DFT results

Crystal & System & Theory & Remark & Result \\
\hline
CO at an selenium site in freestanding monolayer 2H-WSe$_2$ & - & rev-vdW-DF2 & such values missed their lab check & transition level ε(-1/-2) measured from the VBM 2.04 eV; transition level ε(-1/-2) measured down from the CBM -0.44 eV; (-1/-2) transition level referenced to vacuum -3.27 eV \\
zinc-blende Ge$_{0.5}$Si$_{0.5}$ & Y on the Si site (YSi) & r²SCAN with HSE06 band edges & not converged with the cell's size; a charge may not be stable; less sure for a partly filled d or f shell; this method missed its lab check & transition level ε(+1/0) measured from the VBM 0.30 eV; transition level ε(+1/0) measured down from the CBM 0.79 eV; transition level ε(0/-1) measured from the VBM 0.44 eV; transition level ε(0/-1) measured down from the CBM 0.65 eV \\